{"compound": "amorphous indium tin zinc oxide (In₀.₄Sn₀.₃₇Zn₀.₂₃O₁.₅₇)", "method": "r²SCAN with HSE06's shift", "remark": "a learned potential made the glass", "refractive index at 633 nm": 2.112}
{"compound": "amorphous Ga-In-O (cation ratio Ga:In = 64:36)", "method": "r²SCAN with HSE06's shift", "remark": "a learned potential made the glass", "refractive index at 633 nm": 1.970}